Task: estimate the MACE-MPA-0 (machine-learned potential) result for MnRh3Al2 (P4/mmm) (remark: not the ground state).
Answer: volume 13.7 Å³/atom

Task: estimate the OFR2 result for ScNi4Zn (F-43m).
Answer: volume 12.3 Å³/atom

Task: estimate the PBEsol result for PbZrSe3 (Amm2).
Answer: volume 28.9 Å³/atom

Q: What does PBEsol give for Ge4Si5C3 (P3m1)?
A: The volume is 15.8 Å³/atom.